DFT results

compound	symmetry	functional	cell volume per atom [Å³ per atom]
Fe2P-type Pt₂Ge	-	vdW-DF2	18.0
Ca4 Po3 Te1	Pm3̄m	PET-MAD-S 1.6 (machine-learned potential)	34.1
C1 Cr3 N1	Cmcm	PET-OMat-S (machine-learned potential)	8.8
Cd1 Ga3 La1	F222	BEEF-vdW	22.4